{"compound": "Li3Ga(BO3)2", "space_group": "P-1", "system": "T/K = 600", "method": "r²SCAN", "median mean free path of heat carriers [nm]": 18, "median v_g of heat-carrying phonons [km s⁻¹]": 3.3, "median lifetime of heat-carrying phonons [ps]": 3.8}
{"compound": "Li2GeF6 (lithium hexafluorogermanate)", "space_group": "P321", "system": "T/K = 300", "method": "r²SCAN", "median mean free path of heat carriers [nm]": 14, "median v_g of heat-carrying phonons [km s⁻¹]": 2.6, "median lifetime of heat-carrying phonons [ps]": 4.5}
{"compound": "CaGaAlSe4 (calcium gallium aluminum selenide)", "space_group": "P4/nbm", "system": "T/K = 300", "method": "r2SCAN+rVV10", "median mean free path of heat carriers [nm]": 21, "median v_g of heat-carrying phonons [km s⁻¹]": 2.3, "median lifetime of heat-carrying phonons [ps]": 8.2}
{"compound": "BiNiIrO6 (bismuth nickel iridium oxide)", "space_group": "P42nm", "system": "T/K = 600", "method": "r2SCAN+U", "median mean free path of heat carriers [nm]": 31, "median v_g of heat-carrying phonons [km s⁻¹]": 2.9, "median lifetime of heat-carrying phonons [ps]": 8.4}
{"compound": "Ba2ZnAs2 (barium zinc arsenide)", "space_group": "Cmc21", "system": "T/K = 300", "method": "r2SCAN+rVV10", "median mean free path of heat carriers [nm]": 16, "median v_g of heat-carrying phonons [km s⁻¹]": 1.5, "median lifetime of heat-carrying phonons [ps]": 10}
{"compound": "Mg3NiO4 (magnesium nickel oxide)", "space_group": "Pm-3m", "system": "T/K = 600", "method": "r2SCAN+U", "median mean free path of heat carriers [nm]": 77, "median v_g of heat-carrying phonons [km s⁻¹]": 5.2, "median lifetime of heat-carrying phonons [ps]": 11}
{"compound": "YBS3", "space_group": "P21/c", "system": "T/K = 600", "method": "r²SCAN", "median mean free path of heat carriers [nm]": 13, "median v_g of heat-carrying phonons [km s⁻¹]": 2.9, "median lifetime of heat-carrying phonons [ps]": 4.1}
{"compound": "Ca3BiTe", "space_group": "Cmce", "system": "at 300 K", "method": "r2SCAN+rVV10", "median mean free path of heat carriers [nm]": 29, "median v_g of heat-carrying phonons [km s⁻¹]": 2.1, "median lifetime of heat-carrying phonons [ps]": 13}
{"compound": "ScCrTeO6", "space_group": "P-31c", "system": "T/K = 300", "method": "r2SCAN+U", "median mean free path of heat carriers [nm]": 61, "median v_g of heat-carrying phonons [km s⁻¹]": 3.7, "median lifetime of heat-carrying phonons [ps]": 13}
{"compound": "SrCaSe2", "space_group": "R-3m", "system": "at 300 K", "method": "r2SCAN+rVV10", "median mean free path of heat carriers [nm]": 29, "median v_g of heat-carrying phonons [km s⁻¹]": 2.1, "median lifetime of heat-carrying phonons [ps]": 13}
{"compound": "CaMg2As2 (calcium magnesium arsenide)", "space_group": "P-3m1", "system": "T/K = 600", "method": "r²SCAN", "median mean free path of heat carriers [nm]": 13, "median v_g of heat-carrying phonons [km s⁻¹]": 2.9, "median lifetime of heat-carrying phonons [ps]": 4.3}
{"compound": "Cu6TaNbSe8 (copper tantalum niobium selenide)", "space_group": "F-43m", "system": "T/K = 600", "method": "r²SCAN", "median mean free path of heat carriers [nm]": 69, "median v_g of heat-carrying phonons [km s⁻¹]": 1.9, "median lifetime of heat-carrying phonons [ps]": 34}
{"compound": "AgGa5Se4S4", "space_group": "P-42m", "system": "T/K = 300", "method": "r²SCAN", "median mean free path of heat carriers [nm]": 29, "median v_g of heat-carrying phonons [km s⁻¹]": 1.7, "median lifetime of heat-carrying phonons [ps]": 15}
{"compound": "Pt2Te3 (platinum telluride)", "space_group": "R-3m", "system": "T/K = 300", "method": "r2SCAN+rVV10", "median mean free path of heat carriers [nm]": 47, "median v_g of heat-carrying phonons [km s⁻¹]": 1.6, "median lifetime of heat-carrying phonons [ps]": 23}
{"compound": "Mg2Ga2SeS4", "space_group": "P-3m1", "system": "T/K = 600", "method": "r2SCAN+rVV10", "median mean free path of heat carriers [nm]": 20, "median v_g of heat-carrying phonons [km s⁻¹]": 2.6, "median lifetime of heat-carrying phonons [ps]": 6.9}
{"compound": "Y2OS2", "space_group": "P21/c", "system": "at 600 K", "method": "r²SCAN", "median mean free path of heat carriers [nm]": 16, "median v_g of heat-carrying phonons [km s⁻¹]": 2.9, "median lifetime of heat-carrying phonons [ps]": 5.1}
{"compound": "BiRuO4 (bismuth ruthenium oxide)", "space_group": "C2/c", "system": "T/K = 300", "method": "r²SCAN", "median mean free path of heat carriers [nm]": 15, "median v_g of heat-carrying phonons [km s⁻¹]": 2.1, "median lifetime of heat-carrying phonons [ps]": 9.4}
{"compound": "CaMgTe2 (calcium magnesium telluride)", "space_group": "R-3m", "system": "T/K = 300", "method": "r2SCAN+rVV10", "median mean free path of heat carriers [nm]": 24, "median v_g of heat-carrying phonons [km s⁻¹]": 2.0, "median lifetime of heat-carrying phonons [ps]": 12}
{"compound": "Cu2Al6O5(BO3)4", "space_group": "Cm", "system": "at 600 K", "method": "r²SCAN", "median mean free path of heat carriers [nm]": 1.8, "median v_g of heat-carrying phonons [km s⁻¹]": 3.7, "median lifetime of heat-carrying phonons [ps]": 0.70}
{"compound": "BiZnO3 (bismuth zinc oxide)", "space_group": "R3", "system": "T/K = 300", "method": "r²SCAN", "median mean free path of heat carriers [nm]": 23, "median v_g of heat-carrying phonons [km s⁻¹]": 2.4, "median lifetime of heat-carrying phonons [ps]": 7.4}
{"compound": "Co7NiSi16", "space_group": "Fm-3m", "system": "at 300 K", "method": "r²SCAN", "median mean free path of heat carriers [nm]": 41, "median v_g of heat-carrying phonons [km s⁻¹]": 4.1, "median lifetime of heat-carrying phonons [ps]": 8.6}
{"compound": "Ba2BeP2", "space_group": "Ibam", "system": "at 600 K", "method": "r2SCAN+rVV10", "median mean free path of heat carriers [nm]": 17, "median v_g of heat-carrying phonons [km s⁻¹]": 2.1, "median lifetime of heat-carrying phonons [ps]": 7.0}
{"compound": "Ag2Nb4O11 (silver niobium oxide)", "space_group": "Cc", "system": "T/K = 300", "method": "r²SCAN", "median mean free path of heat carriers [nm]": 1.2, "median v_g of heat-carrying phonons [km s⁻¹]": 1.8, "median lifetime of heat-carrying phonons [ps]": 0.57}
{"compound": "cubic ZIS", "space_group": "Fd-3m", "system": "T/K = 600", "method": "r²SCAN", "median mean free path of heat carriers [nm]": 61, "median v_g of heat-carrying phonons [km s⁻¹]": 2.8, "median lifetime of heat-carrying phonons [ps]": 23}